Relaxed structures from a DFT study of one CH4 molecule in amorphous TiSi2O6

They can include metastable forms, forms that only their symmetry keeps from distorting, and reference structures, such as a clean host or a free molecule. Many lattices were held, and may come from another functional. Learned potentials proposed many of the starting structures, and made any amorphous part.

A cell of the film with one added CH4 (1 C, 4 H, 72 O, 24 Si and 12 Ti atoms), relaxed in r2SCAN+rVV10:
113
Lattice="11.795 0.0352 -0.0403 0.0325 11.7829 0.3446 -0.0397 0.3433 11.582" pbc="T T T"
O 5.836 0.88 0.226
Si 1.868 7.704 0.29
Si 5.623 5.614 0.446
Si 4.289 0.539 0.619
O 3.471 1.917 0.577
Si 7.292 0.454 0.813
O 10.808 1.475 0.948
Si 9.489 2.383 0.929
Si 11.766 0.152 1.111
O 4.682 4.504 1.119
O 1.796 4.333 1.202
O 0.526 7.914 1.195
O 3.109 7.387 1.285
O 8.153 1.67 1.508
Ti 3.345 3.391 1.603
O 9.63 3.857 1.558
O 6.13 6.622 1.622
O 1.244 0.495 2.093
O 10.888 6.054 2.23
O 10.87 10.82 2.177
O 7.002 11.185 2.353
O 4.403 11.662 2.473
Si 11.802 7.336 2.58
Si 9.72 5.038 2.672
O 8.321 5.811 2.79
Ti 2.883 7.838 3.048
O 2.615 9.584 2.994
Si 6.807 6.298 3.065
O 3.527 2.754 3.23
O 10.921 8.45 3.335
Si 5.725 11.313 3.377
O 1.343 6.967 3.483
Si 10.967 10.044 3.598
Ti 2.039 11.191 3.695
O 5.935 5.151 3.805
O 6.844 7.612 4.031
O 5.89 0.755 4.078
O 10.099 4.382 4.097
O 5.547 9.926 4.149
O 4.261 7.587 4.185
O 0.504 10.515 4.422
O 2.986 0.305 4.52
O 9.664 10.357 4.471
O 7.155 3.033 4.633
Si 5.57 8.401 4.672
O 8.4 0.735 4.868
Ti 3.387 2.079 4.97
Si 6.987 1.478 5.059
Si 6.027 4.138 5.063
O 1.742 2.752 5.258
O 4.692 3.357 5.5
Si 10.406 4.942 5.571
O 11.282 6.34 5.609
Si 9.186 11.2 5.74
O 9.116 5.586 6.345
O 5.596 8.409 6.288
O 11.11 3.788 6.432
O 6.498 4.977 6.381
O 6.482 1.412 6.58
O 8.181 10.238 6.557
O 10.426 11.641 6.658
Ti 0.906 2.965 6.809
O 3.686 1.344 6.866
Ti 10.368 7.163 6.969
O 4.301 10.495 7.275
O 0.418 1.343 7.441
O 8.454 7.73 7.428
O 10.985 8.814 7.407
Ti 7.537 5.893 7.506
Si 10.974 0.413 7.705
Si 5.181 9.203 7.652
O 2.018 3.974 7.814
Si 8.081 9.294 7.864
Ti 5.478 1.98 8.025
Si 3.765 11.777 8.118
O 10.917 6.293 8.441
O 6.588 9.502 8.415
O 9.769 1.155 8.521
O 3.73 5.845 8.546
O 6.28 6.599 8.609
O 4.459 3.335 8.741
O 4.319 8.319 8.694
O 4.944 0.452 8.799
Si 3.211 4.346 8.834
O 8.239 4.804 8.805
Si 10.767 9.482 8.896
O 9.15 9.747 8.996
O 11.509 10.925 8.961
O 2.453 11.44 8.991
O 7.045 2.192 9.09
Si 4.795 6.856 9.197
H 0.397 3.176 9.53
H 1.59 1.858 9.634
Ti 8.517 1.582 9.743
H 11.673 1.602 9.996
O 11.268 8.485 10.049
C 0.687 2.283 10.075
Ti 11.095 6.635 10.193
O 2.58 4.387 10.34
Ti 8.424 4.908 10.559
Ti 2.018 11.069 10.729
O 11.704 4.969 10.803
O 9.409 6.38 10.821
O 4.852 6.748 10.816
O 9.098 3.066 10.904
O 1.501 6.736 10.94
O 2.107 9.292 10.909
O 8.168 0.398 11.1
H 0.885 2.537 11.115
Si 1.462 5.093 11.258
O 6.883 5.173 11.4
O 3.486 11.618 11.61
O 0.559 11.635 11.702

A cell of the film with one added CH4 (1 C, 4 H, 72 O, 24 Si and 12 Ti atoms), relaxed in r2SCAN+rVV10:
113
Lattice="11.7657 0.1765 -0.2044 0.1759 11.9293 0.0032 -0.2019 0.0015 11.8138" pbc="T T T"
O 9.012 7.478 0.31
O 11.736 0.54 0.443
Si 7.569 8.308 0.385
O 7.056 2.17 0.519
O 10.182 10.543 0.556
O 3.522 2.405 0.75
O 9.751 2.586 0.898
Si 4.763 7.421 1.048
O 6.389 7.434 1.039
O 7.574 9.742 1.129
O 4.215 8.937 1.185
Ti 11.562 2.152 1.281
Ti 2.897 10.147 1.379
Si 8.353 2.098 1.493
Ti 8.929 10.699 1.802
O 8.375 0.475 1.89
O 2.626 4.568 2.046
O 1.423 9.311 2.044
Si 2.852 2.951 2.112
O 4.265 6.591 2.324
O 1.423 2.281 2.354
O 3.539 11.451 2.456
O 8.033 2.923 2.854
Si 2.96 5.858 2.941
O 11.077 8.258 2.907
H 11.272 5.359 2.996
O 1.704 6.876 3.007
O 10.929 1.583 3.059
O 3.977 2.645 3.244
Si 0.934 8.28 3.187
O 9.003 9.788 3.564
O 6.238 10.909 3.64
O 8.816 7.182 3.858
C 11.268 4.954 4.01
Si 9.886 8.387 3.991
Ti 4.443 11.229 3.983
H 10.315 4.452 4.19
Si 7.798 2.357 4.347
H 0.315 4.059 4.338
O 6.28 1.841 4.422
O 3.34 5.415 4.442
Si 10.493 1.156 4.525
Si 4.708 2.187 4.604
O 8.842 1.151 4.66
H 11.397 5.77 4.729
O 1.191 8.946 4.658
O 3.881 9.683 4.657
Ti 7.404 10.13 4.692
O 11.089 11.505 4.812
O 5.958 5.651 4.854
Ti 7.381 6.799 4.972
O 4.06 0.761 5.056
O 6.798 8.505 5.152
O 8.069 3.548 5.42
Si 4.559 5.034 5.432
O 10.455 8.743 5.477
O 4.623 3.426 5.64
O 11.047 2.025 5.795
Ti 0.105 9.963 5.823
Ti 2.929 9.297 6.181
O 7.466 11.033 6.23
O 8.296 6.253 6.397
O 1.673 10.574 6.472
O 2.424 7.629 6.727
Ti 8.525 4.504 6.859
O 4.192 5.674 6.864
O 10.298 4.241 7.263
O 1.563 5.218 7.396
O 4.143 9.701 7.433
Si 2.812 6.254 7.494
O 10.954 6.846 7.548
O 8.576 9.052 7.503
Ti 10.914 2.221 7.615
O 11.48 9.871 7.687
Si 7.765 10.44 7.723
Ti 10.238 8.437 7.885
O 11.391 0.532 8.082
O 7.257 4.407 8.128
Ti -0.042 5.093 8.229
O 9.238 2.089 8.344
O 6.433 10.166 8.528
O 8.647 11.516 8.523
Si 4.909 9.836 8.846
O 0.32 3.001 8.948
Si 0.274 10.889 8.915
O 3.126 6.518 9.058
O 1.869 10.888 9.084
Si 8.552 0.986 9.327
Si 7.058 5.202 9.526
O 5.713 6.076 9.524
O 8.38 6.138 9.735
O 9.97 8.221 9.675
O 4.709 8.498 9.706
O 4.37 11.067 9.741
O 7.113 1.558 9.772
Si 4.409 6.934 9.932
O 0.202 5.186 10.03
O 11.399 10.781 10.165
Si 2.888 11.5 10.182
O 2.656 1.167 10.29
Si 0.745 3.678 10.433
O 4.866 2.619 10.52
O 2.383 3.708 10.461
Si 8.74 7.54 10.459
O 7.36 8.47 10.557
O 9.413 0.659 10.659
O 7.02 4.099 10.69
Si 6.446 2.594 10.832
Si 3.321 2.486 10.963
Si 10.691 11.619 11.351
O 4.053 6.724 11.497
O 2.447 10.85 11.59
O 0.14 3.016 11.746

A cell of the film with one added CH4 (1 C, 4 H, 72 O, 24 Si and 12 Ti atoms), relaxed in r2SCAN+rVV10:
113
Lattice="11.7657 0.1765 -0.2044 0.1759 11.9293 0.0032 -0.2019 0.0015 11.8138" pbc="T T T"
O 9.078 7.594 0.148
O 11.71 0.494 0.427
Si 7.579 8.234 0.491
O 7.037 2.301 0.572
O 10.13 10.549 0.669
O 3.476 2.366 0.758
O 9.746 2.534 0.894
Si 4.879 7.318 1.093
O 4.349 8.847 1.16
O 7.594 9.658 1.248
Ti 11.547 2.091 1.284
O 6.507 7.297 1.257
Ti 3.074 10.098 1.398
Si 8.341 2.103 1.517
O 8.275 0.481 1.89
Ti 8.873 10.706 1.927
Si 2.818 2.911 2.127
O 2.575 4.528 2.066
O 1.586 9.338 2.139
O 4.264 6.507 2.325
O 1.396 2.227 2.374
O 3.806 11.385 2.431
O 8.116 2.919 2.902
O 11.152 8.32 2.947
Si 2.951 5.809 2.958
O 1.715 6.853 3.04
O 10.899 1.508 3.074
O 3.956 2.622 3.248
Si 1.018 8.294 3.231
O 9.078 9.816 3.703
O 6.448 10.806 3.681
O 8.877 7.201 3.885
Si 9.951 8.4 4.03
Ti 4.642 11.164 3.995
O 6.294 1.827 4.364
Si 7.821 2.317 4.368
O 3.34 5.367 4.456
Si 10.496 1.111 4.559
Si 4.719 2.148 4.583
O 3.965 9.644 4.629
O 8.836 1.08 4.703
O 1.287 8.923 4.719
O 5.951 5.625 4.91
Ti 7.375 6.79 4.937
Ti 7.472 10.108 4.93
O 11.139 11.478 4.885
O 4.113 0.702 5.019
O 6.762 8.454 5.16
O 8.085 3.502 5.452
Si 4.549 4.981 5.458
O 10.587 8.64 5.525
O 4.64 3.371 5.638
O 11.027 2.011 5.818
Ti 0.214 9.959 5.876
Ti 3.029 9.294 6.173
O 6.934 11.2 6.292
O 8.292 6.289 6.395
O 1.76 10.569 6.522
Ti 8.527 4.525 6.845
O 2.545 7.656 6.813
O 4.133 5.57 6.899
O 8.593 9.493 6.928
O 10.297 4.269 7.255
O 1.47 5.307 7.409
O 4.284 9.757 7.361
Si 2.802 6.23 7.545
Ti 10.93 2.196 7.648
Ti 10.107 8.541 7.625
Si 7.614 10.598 7.649
O 10.855 6.928 7.708
O 11.483 9.857 7.699
O 11.39 0.501 8.129
O 7.28 4.37 8.124
Ti 11.652 5.322 8.065
O 8.479 11.673 8.448
O 9.293 2.139 8.456
O 6.537 9.935 8.623
Si 4.946 9.8 8.832
O 0.338 2.978 8.937
Si 0.254 10.854 8.979
O 3.102 6.404 9.127
O 1.849 10.844 9.178
O 5.707 6.132 9.341
O 9.435 8.552 9.333
Si 8.51 1.048 9.373
Si 7.033 5.242 9.465
O 8.33 6.215 9.647
O 4.531 8.492 9.656
O 4.416 11.079 9.666
O 7.108 1.685 9.833
Si 4.414 6.91 9.914
O 0.116 5.125 10.069
H 0.597 7.616 10.172
O 11.324 10.725 10.199
Si 2.945 11.492 10.185
O 2.697 1.164 10.257
Si 8.524 7.668 10.329
Si 0.712 3.633 10.441
O 2.346 3.702 10.486
O 4.845 2.696 10.565
O 9.319 0.567 10.688
O 6.955 4.228 10.704
O 7.053 8.355 10.694
Si 6.422 2.709 10.884
Si 3.301 2.489 10.975
H 1.658 8.653 11.138
C 0.936 7.836 11.185
Si 10.621 11.565 11.393
O 4.264 6.639 11.501
H 1.402 6.935 11.587
O 2.615 10.877 11.639
O 0.124 2.943 11.746
H 0.084 8.132 11.798

A cell of the film with one added CH4 (1 C, 4 H, 72 O, 24 Si and 12 Ti atoms), relaxed in r2SCAN+rVV10:
113
Lattice="11.7657 0.1765 -0.2044 0.1759 11.9293 0.0032 -0.2019 0.0015 11.8138" pbc="T T T"
O 9.009 7.501 0.208
O 11.72 0.561 0.334
Si 7.56 8.317 0.3
O 7.04 2.194 0.412
O 10.173 10.56 0.457
O 3.504 2.427 0.645
O 9.734 2.605 0.79
Si 4.761 7.435 0.952
O 6.388 7.445 0.971
O 7.567 9.756 1.034
O 4.211 8.952 1.079
Ti 11.544 2.171 1.174
Ti 2.891 10.159 1.274
Si 8.336 2.117 1.386
Ti 8.919 10.719 1.703
O 8.357 0.493 1.78
O 2.6 4.588 1.942
O 1.415 9.329 1.941
Si 2.831 2.971 2.008
O 1.405 2.297 2.25
O 4.244 6.605 2.22
O 3.529 11.47 2.345
O 8.019 2.938 2.749
Si 2.939 5.875 2.838
O 11.062 8.288 2.806
H 11.31 5.4 2.879
O 1.684 6.895 2.906
O 10.908 1.597 2.952
O 3.959 2.669 3.139
Si 0.921 8.302 3.086
O 8.989 9.817 3.471
O 6.222 10.93 3.528
O 8.798 7.212 3.75
C 11.224 4.968 3.877
Si 9.871 8.413 3.891
Ti 4.428 11.251 3.875
H 10.254 4.475 3.967
Si 7.78 2.37 4.241
H 0.252 4.061 4.248
O 6.261 1.857 4.312
O 3.319 5.433 4.339
Si 10.474 1.171 4.42
Si 4.69 2.208 4.497
O 3.867 9.705 4.548
O 8.822 1.16 4.554
H 11.302 5.763 4.626
O 1.181 8.965 4.557
Ti 7.381 10.156 4.59
O 5.937 5.674 4.744
O 11.077 11.522 4.71
O 4.04 0.783 4.946
Ti 7.36 6.824 4.858
O 6.775 8.527 5.04
O 8.053 3.56 5.315
Si 4.542 5.054 5.326
O 10.446 8.761 5.378
O 4.61 3.447 5.533
O 11.023 2.043 5.69
Ti 0.098 9.983 5.722
Ti 2.927 9.326 6.082
O 7.407 11.061 6.129
O 8.278 6.276 6.282
O 1.665 10.598 6.369
O 2.427 7.662 6.641
Ti 8.517 4.528 6.743
O 4.176 5.692 6.76
O 10.29 4.265 7.148
O 1.546 5.253 7.292
O 4.154 9.746 7.319
Si 2.803 6.277 7.397
O 8.558 9.09 7.374
Ti 10.903 2.242 7.511
O 10.929 6.87 7.451
O 11.466 9.893 7.582
Si 7.742 10.471 7.615
Ti 10.214 8.465 7.77
O 11.383 0.554 7.979
O 7.259 4.427 8.02
Ti -0.058 5.119 8.126
O 9.234 2.119 8.253
O 8.634 11.553 8.397
O 6.434 10.184 8.457
Si 4.901 9.866 8.744
O 0.307 3.026 8.842
Si 0.261 10.909 8.811
O 3.118 6.525 8.964
O 1.856 10.903 8.98
Si 8.539 1.01 9.222
Si 7.049 5.223 9.415
O 5.711 6.108 9.398
O 8.373 6.153 9.638
O 9.93 8.259 9.56
O 4.681 8.523 9.592
O 4.358 11.095 9.638
O 7.099 1.583 9.665
Si 4.406 6.956 9.824
O 0.186 5.208 9.928
O 11.384 10.8 10.06
Si 2.872 11.519 10.079
O 2.632 1.186 10.189
Si 0.729 3.7 10.329
O 4.846 2.631 10.414
O 2.367 3.729 10.357
Si 8.719 7.561 10.358
O 7.326 8.47 10.471
O 9.388 0.666 10.556
O 6.991 4.124 10.58
Si 6.427 2.615 10.725
Si 3.301 2.505 10.859
Si 10.676 11.635 11.247
O 4.071 6.74 11.393
O 2.436 10.863 11.485
O 0.123 3.039 11.642

A cell of the film with one added CH4 (1 C, 4 H, 72 O, 24 Si and 12 Ti atoms), relaxed in r2SCAN+rVV10:
113
Lattice="11.7657 0.1765 -0.2044 0.1759 11.9293 0.0032 -0.2019 0.0015 11.8138" pbc="T T T"
O 9.038 7.475 0.294
O 11.741 0.54 0.41
Si 7.576 8.258 0.429
O 7.054 2.17 0.498
O 10.172 10.56 0.574
O 3.575 2.459 0.769
O 9.758 2.536 0.866
Si 4.801 7.372 1.084
O 6.429 7.373 1.131
O 4.266 8.891 1.236
O 7.586 9.701 1.154
Ti 11.574 2.137 1.277
Ti 2.925 10.082 1.379
Si 8.352 2.085 1.47
Ti 8.917 10.694 1.821
O 8.344 0.467 1.89
Si 2.855 2.937 2.128
O 2.562 4.542 2.09
O 1.451 9.264 2.063
O 1.455 2.203 2.339
O 4.25 6.526 2.325
O 3.565 11.432 2.398
O 8.072 2.931 2.826
O 11.091 8.253 2.94
Si 2.948 5.821 2.976
O 10.943 1.601 3.061
O 1.697 6.843 3.074
Si 0.948 8.259 3.221
O 3.99 2.657 3.254
O 9.019 9.793 3.595
O 6.276 10.867 3.582
O 8.84 7.18 3.894
Ti 4.48 11.198 3.918
Si 9.9 8.393 4.021
Si 7.838 2.371 4.321
O 6.329 1.828 4.369
Si 10.52 1.171 4.531
O 3.351 5.371 4.468
Si 4.762 2.17 4.575
O 3.892 9.674 4.621
O 8.87 1.161 4.661
O 1.214 8.944 4.681
Ti 7.399 10.128 4.705
O 11.124 11.523 4.822
O 5.957 5.663 4.882
O 4.133 0.724 4.987
Ti 7.384 6.801 4.988
O 6.787 8.5 5.145
O 8.092 3.569 5.391
Si 4.577 5.001 5.453
O 10.482 8.747 5.503
O 4.707 3.396 5.628
O 11.065 2.047 5.801
Ti 0.136 9.979 5.838
Ti 2.968 9.307 6.168
O 7.336 11.072 6.223
H 2.318 2.156 6.359
O 8.289 6.262 6.425
O 1.705 10.577 6.483
O 2.506 7.635 6.736
Ti 8.53 4.504 6.853
O 4.18 5.599 6.896
O 10.307 4.269 7.246
H 3.625 1.427 7.325
C 2.656 1.925 7.371
O 1.535 5.26 7.415
O 8.555 9.115 7.4
O 4.205 9.747 7.392
Si 2.825 6.246 7.512
Ti 10.919 2.243 7.623
O 10.928 6.87 7.584
O 11.472 9.89 7.681
Si 7.73 10.48 7.695
H 1.942 1.252 7.842
Ti 10.2 8.47 7.837
H 2.739 2.846 7.947
O 11.37 0.548 8.109
O 7.257 4.391 8.119
O 9.237 2.124 8.336
Ti -0.056 5.124 8.266
O 8.641 11.56 8.456
O 6.462 10.165 8.592
Si 4.915 9.862 8.837
Si 0.253 10.896 8.926
O 0.258 3.042 9.001
O 3.131 6.502 9.08
O 1.848 10.903 9.085
Si 8.55 1.004 9.302
Si 7.043 5.202 9.504
O 5.727 6.117 9.465
O 9.863 8.281 9.621
O 7.113 1.574 9.749
O 8.379 6.117 9.734
O 4.66 8.525 9.684
O 4.359 11.102 9.71
Si 4.425 6.952 9.924
O 0.227 5.226 10.066
O 11.379 10.761 10.168
Si 2.874 11.467 10.202
O 2.603 1.119 10.425
Si 8.7 7.536 10.446
O 4.843 2.557 10.491
Si 0.738 3.708 10.469
O 2.376 3.681 10.459
O 9.396 0.642 10.633
O 7.283 8.4 10.601
O 6.948 4.111 10.676
Si 6.422 2.587 10.814
Si 3.311 2.465 10.986
Si 10.675 11.616 11.345
O 4.126 6.721 11.498
O 2.464 10.705 11.561
O 0.146 3.059 11.793

A cell of the film with one added CH4 (1 C, 4 H, 72 O, 24 Si and 12 Ti atoms), relaxed in r2SCAN+rVV10:
113
Lattice="11.7657 0.1765 -0.2044 0.1759 11.9293 0.0032 -0.2019 0.0015 11.8138" pbc="T T T"
H 2.143 7.372 -0.011
O 9.176 7.384 0.305
O 7.167 2.042 0.489
Si 7.707 8.153 0.455
O 0.065 0.249 0.621
O 10.301 10.422 0.564
O 3.641 2.311 0.747
O 9.857 2.471 0.872
Si 4.945 7.287 1.076
O 4.39 8.806 1.146
O 6.57 7.288 1.199
O 7.717 9.608 1.156
Ti 11.665 2.032 1.252
Ti 3.069 10.007 1.405
Si 8.461 1.973 1.466
Ti 9.058 10.581 1.825
O 8.484 0.352 1.867
O 2.716 4.458 2.047
Si 2.953 2.842 2.107
O 1.623 9.245 2.199
O 1.524 2.164 2.327
O 4.346 6.483 2.321
O 3.742 11.335 2.432
O 8.145 2.791 2.831
Si 3.055 5.74 2.949
O 11.027 1.446 3.028
O 1.788 6.744 3.047
O 11.214 8.196 2.956
O 4.073 2.541 3.245
Si 1.075 8.171 3.268
O 9.119 9.689 3.608
O 6.373 10.777 3.637
O 8.961 7.072 3.875
Si 10.007 8.296 4.028
Ti 4.583 11.116 3.991
Si 7.912 2.226 4.324
O 6.389 1.723 4.398
O 3.451 5.296 4.444
Si 10.602 1.019 4.497
O 8.947 1.006 4.639
Si 4.819 2.078 4.593
O 3.987 9.58 4.663
Ti 7.508 10.024 4.732
O 6.071 5.535 4.836
O 1.326 8.774 4.767
O 11.216 11.373 4.796
O 4.172 0.653 5.048
Ti 7.495 6.683 4.955
O 6.902 8.38 5.135
O 8.196 3.417 5.394
Si 4.676 4.919 5.427
O 10.571 8.63 5.522
O 4.749 3.312 5.635
O 11.155 1.902 5.756
Ti 0.24 9.861 5.859
Ti 3.082 9.238 6.228
O 7.411 10.957 6.257
O 8.395 6.133 6.392
O 1.798 10.501 6.494
Ti 8.66 4.38 6.826
O 4.315 5.555 6.861
O 2.644 7.586 6.86
O 10.44 4.126 7.196
O 1.671 5.17 7.372
O 8.651 9.004 7.401
O 4.33 9.742 7.416
Si 2.961 6.144 7.534
Ti 11.053 2.094 7.58
O 11.022 6.741 7.583
O 11.594 9.746 7.689
Si 7.833 10.368 7.722
Ti 10.297 8.348 7.824
O 11.534 0.404 8.039
O 7.437 4.251 8.131
Ti 0.065 4.99 8.196
O 9.399 1.993 8.357
O 8.762 11.449 8.461
O 6.585 10.06 8.651
O 0.467 2.868 8.892
Si 5.033 9.753 8.87
Si 0.387 10.769 8.912
O 3.279 6.293 9.113
O 1.977 10.74 9.122
Si 8.665 0.894 9.308
O 5.888 5.986 9.421
Si 7.204 5.075 9.505
O 9.95 8.189 9.61
O 4.765 8.366 9.622
O 7.224 1.479 9.727
O 8.527 5.997 9.756
O 4.475 10.934 9.818
Si 4.583 6.797 9.91
O 0.286 5.029 9.996
O 11.467 10.689 10.142
Si 2.982 11.363 10.23
O 2.741 1.033 10.318
H 1.035 7.511 10.292
Si 0.855 3.531 10.392
O 2.49 3.578 10.441
O 4.963 2.473 10.5
Si 8.814 7.427 10.457
O 7.377 8.257 10.628
O 9.472 0.53 10.664
O 7.085 3.999 10.688
Si 6.543 2.479 10.81
Si 3.422 2.359 10.96
Si 10.771 11.506 11.344
C 0.971 7.635 11.373
O 4.346 6.579 11.495
H 0.699 8.658 11.615
O 2.524 10.729 11.639
O 0.242 2.871 11.701
H 0.217 6.951 11.764

A cell of the film with one added CH4 (1 C, 4 H, 72 O, 24 Si and 12 Ti atoms), relaxed in r2SCAN+rVV10:
113
Lattice="11.7657 0.1765 -0.2044 0.1759 11.9293 0.0032 -0.2019 0.0015 11.8138" pbc="T T T"
O 8.8 7.573 0.291
O 11.649 0.497 0.408
O 7.089 1.993 0.406
Si 7.375 8.43 0.362
O 10.136 10.477 0.436
O 3.41 2.335 0.642
H 5.228 5.018 0.656
O 9.722 2.619 0.804
Si 4.564 7.745 0.951
O 7.469 9.899 1.028
H 6.941 4.888 1.13
O 6.182 7.652 1.101
Ti 11.507 2.144 1.188
O 4.124 9.284 1.171
Si 8.358 2.06 1.416
C 5.916 4.683 1.435
Ti 2.654 10.296 1.372
H 5.781 3.617 1.589
Ti 8.921 10.676 1.718
O 8.461 0.457 1.865
O 2.612 4.603 1.866
Si 2.78 2.976 1.987
O 1.311 9.241 2.008
O 3.861 6.893 2.103
O 1.327 2.377 2.272
H 5.711 5.21 2.364
O 3.224 11.623 2.458
O 7.982 2.903 2.747
Si 2.768 5.92 2.775
O 10.889 8.312 2.837
O 10.862 1.595 2.975
O 1.389 6.76 2.961
O 3.889 2.663 3.132
Si 0.755 8.235 3.14
O 8.823 9.786 3.49
O 6.029 10.998 3.547
O 8.668 7.179 3.793
Si 9.711 8.405 3.938
Ti 4.241 11.321 3.906
O 3.267 5.506 4.25
O 6.189 1.933 4.349
Si 7.72 2.411 4.261
Si 10.397 1.159 4.43
Si 4.609 2.254 4.513
O 8.751 1.202 4.599
O 1.03 8.887 4.618
O 3.681 9.76 4.553
Ti 7.22 10.197 4.564
O 10.94 11.488 4.695
O 5.843 5.715 4.769
Ti 7.248 6.862 4.93
O 3.961 0.842 5.003
O 6.644 8.57 5.05
O 7.999 3.626 5.307
Si 4.422 5.113 5.301
O 10.287 8.746 5.42
O 4.481 3.51 5.522
Ti 11.714 10.13 5.534
O 10.979 2.016 5.698
Ti 2.813 9.422 6.134
O 7.401 11.065 6.111
O 8.18 6.309 6.346
O 1.497 10.644 6.36
O 4.038 5.758 6.724
Ti 8.433 4.558 6.774
O 2.38 7.787 6.823
O 10.203 4.264 7.177
O 1.408 5.35 7.265
O 4.07 10.021 7.266
Si 2.698 6.323 7.443
O 8.4 9.035 7.433
Ti 10.843 2.219 7.51
O 10.776 6.868 7.605
O 11.355 9.872 7.605
Si 7.686 10.482 7.609
Ti 10.07 8.471 7.875
O 11.348 0.544 8
Ti 11.624 5.291 7.968
O 7.169 4.456 8.051
O 9.181 2.085 8.273
O 8.679 11.487 8.379
O 6.346 10.377 8.453
Si 4.873 9.789 8.647
O 0.271 3.012 8.798
Si 0.209 10.883 8.811
O 3.041 6.397 9.024
O 4.88 8.215 8.953
O 1.807 10.839 8.98
Si 8.522 0.939 9.222
Si 6.992 5.12 9.519
O 7.041 1.423 9.644
O 5.562 5.823 9.721
O 8.216 6.176 9.739
O 9.739 8.308 9.661
Si 4.378 6.918 9.76
O 4.222 10.601 9.883
O 0.209 5.144 9.959
O 2.834 1.017 10.142
O 11.35 10.778 10.067
Si 2.821 11.352 10.136
Si 0.73 3.613 10.303
O 2.366 3.569 10.299
Si 8.518 7.6 10.437
O 4.883 2.617 10.499
O 7.114 8.502 10.528
O 9.36 0.632 10.575
O 7.163 3.924 10.572
Si 6.467 2.475 10.74
Si 3.327 2.389 10.855
O 3.965 7.246 11.286
Si 10.638 11.586 11.266
O 2.18 10.908 11.545
O 0.115 2.922 11.596
